formula & symmetry & method & remark & ΔH$_{mix}$ relative to Y$_5$Si$_2$O$_{12}$ (C2/m) and La$_5$Si$_2$O$_{12}$ (C2/m) [meV/atom] \\
\hline
Y$_2$La$_3$Si$_2$O$_{12}$ & C2/m & HSE & doubtful: the cell and its end members may not have kept one structure & -0.654 \\